First-principles data

Cu3TaSe3Te in No. 160 / PET-OMat-S (machine-learned potential) / shear modulus (Hill average) 20.94 GPa / Young's modulus (Hill average) 51.90 GPa / elastic constant C11 59.28 GPa / elastic constant C12 18.08 GPa / elastic constant C13 21.42 GPa / elastic constant C33 58.60 GPa